Calculated properties

r2SCAN+rVV10 gives tetragonal SnO (001)/orthorhombic SrHfO3 (101), fit 2 a work of interfacial separation of 0.477 J m⁻², a smallest cross-interface atomic separation of 3.18 angstrom and a dipole potential step across the interface of 0.128 eV.